With PBEsol on rescaled r2SCAN geometries, we obtain for cleavage on the (11-20) plane of IrAl3 (P63/mmc) (Na3As-type structure, cut between atomic planes 2.13 Å apart, with Ir and Al outermost on both sides) (remark: not checked against measurements) a relaxed work of separation (both faces together, in the 1×1 cell) of 2.77 J/m², a rigid work of separation (both faces together, unrelaxed) of 3.21 J/m² and a peak traction (in rigid separation, estimated at r2SCAN's peak opening) of 24.2 GPa. Calculations on the band of the Hf-O stretch of OH bonded to Hf (mixed with the motion of the slab's own bonds; 3 modes per cell) at the reacting site before the step O-H* + O-Hf(OH)3* → (O)2Hf(OH)2* + H2O (earlier: HfCl4 binds at O-H and loses Cl as HCl, then H2O replaces the grafted group's Cl with OH, releasing HCl (three times)) on hydroxylated α-Al2O3(0001) surface with 15.3 bridging OH groups per nm² (1.4 nm² per periodic cell) with r2SCAN+rVV10 (remark: less sure, as it couples to atoms that were held) yield a share of the named motion in the band of 29 %. Calculations on Bi on In's site in InAl3As4 (P-43m) (an ordered alloy) with r2SCAN with HSE06 band edges yield a highest stable charge of 2 e and a lowest stable charge of 0.00 e. Calculations on one H2O molecule in amorphous-phase Na2Si2O5 (at one cell's bottleneck, in a ring of 4 Na, 2 Si and 6 O atoms, centred 0.4 Å from the nearest atom of the undisturbed glass, closest contact H to O 1.60 Å) with r2SCAN on r2SCAN+rVV10 geometries (remark: not checked against measurements; a learned potential made the glass; bonds of the glass change; for the intact gas, which may also react with the glass; a lower path may be missing) yield a barrier to permeation (highest point of the easiest path through the glass, relative to the free gas) of 0.38 eV and a barrier to diffusion (highest point of the easiest path through the glass, relative to the lowest site) of 1.39 eV.